Computed values

RPBE predicts that Li2Mg6NiCu6Sn7 (R3) has an adsorption energy of H by RPBE of -0.42 eV.
RPBE gives the (0001) surface of Zn23Pd3 (P-6, #174) (remark: relaxed again to a volume 9% larger than its try's) an adsorption energy of H by RPBE of 0.16 eV, an adsorption energy of CO by RPBE of -0.57 eV and an adsorption energy of H less that of CO by RPBE of 0.73 eV.
RPBE gives the (101) surface of CsHgBr2Cl (P4/mmm) (remark: relaxed again to a volume 15% larger than its try's) an adsorption energy of H by RPBE of 1.03 eV, an adsorption energy of OH by RPBE of 2.44 eV and an adsorption energy of H less that of OH by RPBE of -1.42 eV.
RPBE gives the (0001) surface of Rh4Pd2Pt (R-3m) an adsorption energy of H by RPBE of -0.20 eV.
RPBE gives the (0001) surface of InZr2CS2 (P-3m1) (slab: large) an adsorption energy of H by RPBE of 0.90 eV.
RPBE gives the (100) surface of Ni4SmP2 (Pnnm, #58) (remark: relaxed again to a volume 10% larger than its try's) an adsorption energy of H by RPBE of -0.82 eV, an adsorption energy of CH3 by RPBE of -0.09 eV and an adsorption energy of H less that of CH3 by RPBE of -0.73 eV.
RPBE gives the (010) surface of SnNiCu2 (Pmn21, #31) an adsorption energy of H by RPBE of -0.25 eV.
RPBE gives Ga3IrNi (P3m1, #156) an adsorption energy of H by RPBE of -0.27 eV.
RPBE predicts that the (001) surface of TaWCoSn (I4/mmm) (slab: large) has an adsorption energy of H by RPBE of 0.28 eV.
RPBE gives the (001) surface of V8GeSi9As6 (Cm) an adsorption energy of H by RPBE of -0.11 eV, an adsorption energy of S by RPBE of -0.52 eV and an adsorption energy of H less that of S by RPBE of 0.41 eV.
RPBE predicts that the (0001) surface of CoTc3 (R-3m, #166) has an adsorption energy of H by RPBE of -0.75 eV, an adsorption energy of NH by RPBE of -0.63 eV and an adsorption energy of H less that of NH by RPBE of -0.12 eV.
RPBE predicts that the (001) surface of MoGeSi (Cmcm) has an adsorption energy of H by RPBE of -0.10 eV, an adsorption energy of CO by RPBE of -1.65 eV and an adsorption energy of H less that of CO by RPBE of 1.55 eV.
RPBE predicts that the (110) surface of RuSbAs (Pmn21) has an adsorption energy of H by RPBE of -0.12 eV.
RPBE gives the (110) surface of FeCo2Zn (Fm-3m) an adsorption energy of H by RPBE of -0.56 eV, an adsorption energy of N by RPBE of -0.65 eV and an adsorption energy of H less that of N by RPBE of 0.09 eV.
RPBE predicts that the (001) surface of Au4Ir15Ni8 (C2/m, #12) (slab: large) has an adsorption energy of H by RPBE of 0.17 eV, an adsorption energy of O by RPBE of 2.08 eV and an adsorption energy of H less that of O by RPBE of -1.91 eV.
RPBE predicts that the (0001) surface of Ti4Pt15Bi (R-3m) (slab: large) has an adsorption energy of H by RPBE of -0.18 eV, an adsorption energy of CO by RPBE of -1.06 eV and an adsorption energy of H less that of CO by RPBE of 0.87 eV.
RPBE predicts that the (101) surface of GaNiSi (P4/mbm, #127) has an adsorption energy of H by RPBE of 0.04 eV.
RPBE gives AlGaNi2 (P4/mmm, #123) an adsorption energy of H by RPBE of -0.22 eV, an adsorption energy of CH3 by RPBE of 1.14 eV and an adsorption energy of H less that of CH3 by RPBE of -1.36 eV.
RPBE gives the (112) surface of AlNbRh2 (I4/mmm, #139) an adsorption energy of H by RPBE of -0.37 eV.
RPBE predicts that the (001) surface of GaMo3Si5 (C2, #5) (slab: large) has an adsorption energy of H by RPBE of -0.20 eV, an adsorption energy of OH by RPBE of -0.46 eV and an adsorption energy of H less that of OH by RPBE of 0.26 eV.
RPBE gives the (101) surface of SnNiLu (Pnma, #62) an adsorption energy of H by RPBE of -0.71 eV.
RPBE predicts that the (010) surface of ZnK2Te2 (Ibam, #72) (remark: relaxed again to a volume 13% larger than its try's) has an adsorption energy of H by RPBE of 1.63 eV.
RPBE gives the (100) surface of NbTi3C4 (Pm-3m, #221) an adsorption energy of H by RPBE of -0.27 eV.
RPBE gives the (001) surface of WTe2 (Pmn21) an adsorption energy of H by RPBE of 0.89 eV.
RPBE predicts that the (111) surface of L12 Ni3Ge (Pm-3m) has an adsorption energy of H by RPBE of -0.77 eV.
RPBE gives the (001) surface of VSiAs (P4/nmm) (slab: large) an adsorption energy of H by RPBE of 0.13 eV, an adsorption energy of OH by RPBE of 0.50 eV and an adsorption energy of H less that of OH by RPBE of -0.37 eV.
RPBE predicts that the (014) surface of AlCo2B2 (Pmmm, #47) has an adsorption energy of H by RPBE of -0.40 eV, an adsorption energy of N by RPBE of -0.27 eV and an adsorption energy of H less that of N by RPBE of -0.13 eV.
RPBE predicts that the (2-1-14) surface of Ba21OSe6S8F12 (P-31m, #162) has an adsorption energy of H by RPBE of 0.36 eV.
RPBE gives the (001) surface of Os2ZrSi2 (I4/mmm, #139) an adsorption energy of H by RPBE of -0.20 eV.
RPBE predicts that the (101) surface of Rh3PdIn4 (I4/mmm) has an adsorption energy of H by RPBE of -0.22 eV.
RPBE gives Zn11Ni8MgGe4 (Imm2, #44) (remark: relaxed again to a volume 9% larger than its try's) an adsorption energy of H by RPBE of -0.47 eV and an adsorption energy of OH by RPBE of -0.73 eV.
RPBE predicts that the (101) surface of NbTiN2 (C2/m, #12) has an adsorption energy of H by RPBE of -0.07 eV.